First-principles data

DFT (r2SCAN) predicts that CuAs2Cl in R3m has a theoretical density of 4.63 g/cm^3, a formation energy ΔEcp relative to the most competing phases of -16 meV/atom and a cohesive energy per atom of 3.09 eV/atom.

DFT (r2SCAN) predicts that LuRuH3 in Pm-3m has a theoretical density of 10.05 g/cm^3, a formation energy ΔEcp relative to the most competing phases of 96 meV/atom, a cohesive energy per atom of 3.98 eV/atom and a DOS at the Fermi level of 0.30 per eV per atom.

DFT (r2SCAN) predicts that SrCaAu2Bi in Amm2 has a theoretical density of 8.99 g/cm^3, a cohesive energy per atom of 3.46 eV/atom and a DOS at the Fermi level of 0.265 per eV per atom.

r²SCAN+D4 predicts that α-titanium nitride iodide in Pmmn has a theoretical density of 4.96 g/cm^3.

DFT (r2SCAN) gives Rh2B3 in P63/mmc a theoretical density of 8.12 g/cm^3, a formation energy ΔEcp relative to the most competing phases of 195 meV/atom, a cohesive energy per atom of 6.04 eV/atom and a DOS at the Fermi level of 0.39 per eV per atom.

r²SCAN+rVV10 gives Si2P6O3F2 in P2 a theoretical density of 2.06 g/cm^3, a formation energy ΔEcp relative to the most competing phases of 48 meV/atom and a cohesive energy per atom of 4.83 eV/atom.

r²SCAN+rVV10 predicts that spinel Y2CdSe4 in Fd-3m has a theoretical density of 5.05 g/cm^3, a formation energy ΔEcp relative to the most competing phases of 3 meV/atom and a cohesive energy per atom of 4.74 eV/atom.

r²SCAN+rVV10 gives MgBeGeSe4 in I-4 a theoretical density of 4.29 g/cm^3, a formation energy ΔEcp relative to the most competing phases of 47 meV/atom and a cohesive energy per atom of 3.72 eV/atom.

DFT (PBEsol) gives KNb3S6 in P21/m a theoretical density of 3.63 g/cm^3 and a DOS at the Fermi level of 0.46 per eV per atom.

DFT (r2SCAN) predicts that LiGe(CN2)N in P3m1 has a theoretical density of 3.39 g/cm^3, a formation energy ΔEcp relative to the most competing phases of 177 meV/atom and a cohesive energy per atom of 4.78 eV/atom.

DFT (PBE) gives Y3Sc3RuTe2 in P-62m a theoretical density of 5.67 g/cm^3, a formation energy ΔEcp relative to the most competing phases of -24 meV/atom, a cohesive energy per atom of 4.85 eV/atom and a DOS at the Fermi level of 1.12 per eV per atom.

DFT (PBEsol) predicts that GeNb3Se3 in P63/m has a theoretical density of 6.53 g/cm^3 and a DOS at the Fermi level of 0.37 per eV per atom.